| Compound | Case | Method | Remark | Isotropic ⁶⁹Ga hyperfine interaction A_iso [MHz] | ⁶⁹Ga hyperfine tensor principal component with the smallest absolute value [MHz] | Gallium-69 principal hyperfine parameter A of intermediate magnitude [MHz] | ⁶⁹Ga hyperfine principal value (largest in magnitude) [MHz] |
|---|---|---|---|---|---|---|---|
| amorphous Ga-Zn oxide (Ga:Zn = 2:1) | Ga atom (neighbours O at 1.84, 1.86, 1.96 and 1.99 Å; nearest metal Zn at 2.58 Å; 1.98 Å from the defect) at an O vacancy (charge +1; the missing O was bonded to 1 Ga and 2 Zn; nearest metals Zn at 1.5 Å, Ga at 2.0 Å, Zn at 2.8 Å, Ga at 3.0 Å and Zn at 3.1 Å) | HSE06 on r2SCAN geometries | not checked against measurements; a learned potential made the glass; this method's Ga and In couplings were 30 to 70% too small in two measured radicals; the isotropic part lacks core polarization; this form is never the stable one in HSE06 | 712 | 660 | 661 | 815 |
| Ga2O3 with an amorphous structure | Ga atom (neighbours O at 1.87, 1.87, 1.88 and 1.91 Å; nearest metal Ga at 2.91 Å; 5.19 Å from the defect) at interstitial H (charge 0; as a hydroxyl; nearest metals Ga at 2.2 Å, Ga at 2.6 Å, Ga at 2.7 Å, Ga at 2.7 Å and Ga at 2.7 Å) | HSE06 on r2SCAN geometries | not checked against measurements; a learned potential made the glass; this method's Ga and In couplings were 30 to 70% too small in two measured radicals; the isotropic part lacks core polarization; this form is never the stable one in HSE06 | 39.9 | 38.4 | 38.8 | 42.5 |
| a-InGaZnO4 (cooling rate 270 K/ps) | Ga atom (neighbours O at 1.82, 1.82, 1.84 and 1.91 Å; nearest metal Zn at 2.99 Å; 4.48 Å from the defect) at an O vacancy (charge +1; the missing O was bonded to 1 In and 3 Zn; nearest metals In at 1.8 Å, Zn at 2.2 Å, Zn at 2.4 Å, Zn at 2.5 Å and Ga at 3.5 Å) | LAK on r2SCAN geometries | not checked against measurements; a learned potential made the glass; it may ionize in a larger cell; the isotropic part lacks core polarization; this form is never the stable one in HSE06 | 121 | 116 | 117 | 129 |
| amorphous Ga-Zn oxide (Ga:Zn = 5:1) | Ga atom (neighbours O at 1.82, 1.90, 1.91 and 1.92 Å; nearest metal Ga at 3.04 Å; 1.59 Å from the defect) at an O vacancy (charge +1; the missing O was bonded to 3 Ga; nearest metals Ga at 1.6 Å, Ga at 2.0 Å, Ga at 2.1 Å, Zn at 3.1 Å and Ga at 3.1 Å) | DFT (r2SCAN) | not checked against measurements; a learned potential made the glass; this method's Ga and In couplings were 30 to 70% too small in two measured radicals; the isotropic part lacks core polarization; this form is never the stable one in HSE06 | 129 | 118 | 120 | 149 |
| In-Ga-Zn oxide (amorphous, 1:4:1 metal atomic ratio) | Ga atom (neighbours O at 1.82, 1.83 and 1.89 Å; nearest metal Ga at 2.89 Å; 1.87 Å from the defect) at an O vacancy (charge +1; the missing O was bonded to 3 Ga; nearest metals Ga at 1.7 Å, Ga at 1.9 Å, Ga at 2.6 Å, Zn at 3.4 Å and Ga at 3.4 Å) | LAK on r2SCAN geometries | not checked against measurements; a learned potential made the glass; the isotropic part lacks core polarization; this form is never the stable one in HSE06 | 548 | 503 | 504 | 638 |
| a-In-Ga-O (cation ratio In:Ga = 1:5) | Ga atom (neighbours O at 1.83, 1.85, 1.88 and 1.90 Å; nearest metal Ga at 3.05 Å; 4.72 Å from the defect) at an O vacancy (charge +1; the missing O was bonded to 3 Ga; nearest metals Ga at 1.7 Å, Ga at 1.9 Å, Ga at 2.3 Å, In at 3.5 Å and Ga at 3.7 Å) | DFT (r2SCAN) | not checked against measurements; a learned potential made the glass; this method's Ga and In couplings were 30 to 70% too small in two measured radicals; the isotropic part lacks core polarization; this form is never the stable one in HSE06 | 41.5 | 39.0 | 39.2 | 46.4 |
| In-Ga-Zn oxide (amorphous, 1:2:1 metal atomic ratio) | Ga atom (neighbours O at 1.87, 1.91 and 1.92 Å; nearest metal Zn at 2.99 Å; 1.64 Å from the defect) with the most spin in its sphere at an O vacancy (charge +1; the missing O was bonded to 2 Ga and 1 Zn; nearest metals Ga at 1.6 Å, Zn at 2.6 Å, Ga at 2.7 Å, Ga at 2.9 Å and Ga at 3.1 Å) | HSE06 on r2SCAN geometries | not checked against measurements; a learned potential made the glass; this method's Ga and In couplings were 30 to 70% too small in two measured radicals; the isotropic part lacks core polarization; this form is never the stable one in HSE06 | 3231 | 3156 | 3158 | 3379 |
| a-Ga-Zn-O (cation ratio Ga:Zn = 1:1) | Ga atom (neighbours O at 1.78, 1.84 and 1.87 Å; nearest metal Zn at 2.71 Å; 1.93 Å from the defect) with the most spin in its sphere at an O vacancy holding two H (charge +1; as H2; the missing O was bonded to 2 Ga and 2 Zn; nearest metals Ga at 1.9 Å, Zn at 2.4 Å, Zn at 3.0 Å, Zn at 3.0 Å and Ga at 3.1 Å) | DFT (r2SCAN) | not checked against measurements; a learned potential made the glass; this method's Ga and In couplings were 30 to 70% too small in two measured radicals; the isotropic part lacks core polarization; this form is never the stable one in HSE06 | 1327 | 1269 | 1275 | 1436 |